| Formula | Symmetry | Method | Enthalpy of formation [eV atom⁻¹] |
|---|---|---|---|
| Bi1 Ca4 Cd3 | P4/mmm, no. 123 | PBE | -0.46 |